Calculated properties

formula	space group	system	functional	remark	result
Sr5Ru3	Pmmm	-	r2SCAN meta-GGA	-	density 4.47 g/cm^3; energy of cohesion 3.30 eV/atom; N(E$_F$) 0.57 per eV per atom
MnTlAs	P4/nmm, No. 129	-	r2SCAN meta-GGA	-	mean atomic volume 24.6 A^3/atom
LiZnScN$_2$	P3m1, No. 156	-	AFQMC on the volume (with the RPA's size correction)	-	volume from auxiliary-field quantum Monte Carlo 10.29 A^3/atom; AFQMC volume correction 1.0 %; AFQMC bulk modulus 172 GPa
Y2ZrBi2Se	P63/mmc	-	r2SCAN meta-GGA	-	density 7.72 g/cm^3; decomposition energy ΔE$_d$ (compound minus competing phases) 133 meV/atom; energy of cohesion 4.64 eV/atom; N(E$_F$) 0.38 per eV per atom
Mg2Al4ZrSiN8	P1	-	r²SCANh	-	mean atomic volume 11.2 A^3/atom
beryllium diboride (BeB$_2$)	F$\bar{4}$3m, No. 216	-	r2SCAN meta-GGA	-	mean atomic volume 6.7 A^3/atom
Nb$_{15}$Ga	Pm$\bar{3}$m, No. 221	no spin	r2SCAN meta-GGA	-	mean atomic volume 17.9 A^3/atom
Mo$_3$Fe$_3$CH$_2$	Fd$\bar{3}$m, No. 227	-	r2SCAN meta-GGA	-	total magnetic moment per atom 0.85 μB/atom
AuAs$_3$ (3 1 2) surface	I$\bar{4}$2d, No. 122	-	r²SCAN+rVV10	-	surface energy σ 0.48 J/m^2
Ti$_2$NiGe$_2$	Pm, No. 6	-	r2SCAN meta-GGA	-	heat of formation -0.63 eV/atom
Ba$_4$Mn$_6$BiSbAs$_6$	P4mm, No. 99	-	r2SCAN meta-GGA	-	total magnetic moment per atom 0.00 μB/atom
Ga$_2$RuO$_5$(O$_2$)	P1, No. 1	-	r²SCAN+rVV10	-	mean atomic volume 11.6 A^3/atom
YPt7In2	I4/mmm	-	r2SCAN meta-GGA	-	density 14.92 g/cm^3; energy of cohesion 5.41 eV/atom; N(E$_F$) 0.468 per eV per atom
Ca$_6$TcO$_8$	Fm$\bar{3}$m, No. 225	-	r2SCAN meta-GGA	-	shear modulus 72 GPa; Young's modulus 179 GPa
KLi$_4$Ba$_3$H$_{11}$ (0 1 0) surface	P2$_1$2$_1$2$_1$, No. 19	-	r2SCAN meta-GGA	-	surface energy σ 0.51 J/m^2
WRu3	P-6m2	-	the RPA on the bulk modulus (on r²SCAN's orbitals)	-	bulk modulus K calculated within the RPA 316 GPa
BaCu5As3	Cmcm	-	r2SCAN meta-GGA	-	density 7.29 g/cm^3; decomposition energy ΔE$_d$ (compound minus competing phases) 8 meV/atom; energy of cohesion 3.71 eV/atom; N(E$_F$) 0.36 per eV per atom
Sc$_3$Co$_3$Sn$_2$Ge	P$\bar{6}$2m, No. 189	-	r2SCAN meta-GGA	-	mean atomic volume 17.5 A^3/atom
CuCrVSe4	Imma	-	r²SCAN+rVV10	-	density 5.80 g/cm^3; decomposition energy ΔE$_d$ (compound minus competing phases) 17 meV/atom; energy of cohesion 4.12 eV/atom; N(E$_F$) 0.35 per eV per atom
TcAs$_4$	Cc, No. 9	-	r2SCAN meta-GGA	-	total magnetic moment per atom 0.00 μB/atom
BaRu2O5	P-3m1	-	r2SCAN meta-GGA	-	heat of formation -1.69 eV/atom
BiMoO$_4$	P$\bar{1}$, No. 2	-	r²SCAN+rVV10	-	total magnetic moment per atom 0.00 μB/atom
VBSeS$_3$	P$\bar{1}$, No. 2	-	r²SCAN+rVV10	the magnetic order is undecided	site magnetic moment (max.) 1.34 Bohr magnetons; saturation magnetisation μ_0M_s 0.16 T; magnitude of the spin polarization at the Fermi level 69 %; energy gain of the FM state over the most stable alternative spin configuration 0.0 meV per magnetic atom
Sr$_3$PtN$_2$S$_2$	P2$_1$/c, No. 14	-	r2SCAN meta-GGA	-	density 4.89 g/cm^3; decomposition energy ΔE$_d$ (compound minus competing phases) 73 meV/atom; energy of cohesion 4.79 eV/atom; N(E$_F$) 0.15 per eV per atom